Simulation summary

## La$_{2}$TeI$_{2}$ [R-3m, No. 166]
rev-vdW-DF2 results
net spin moment: 0.00 μB/atom

## Zr$_{3}$I$_{5}$Cl [C2/m, No. 12]
r²SCAN+rVV10 results
net spin moment: 0.00 μB/atom

## CuBaB$_{2}$O$_{5}$ [C2, No. 5]
r²SCAN results
computed direct band gap: 1.92 eV

## MgCuCsTe$_{2}$ [I-4m2, No. 119]
PBE results
heat of formation: -0.75 eV per atom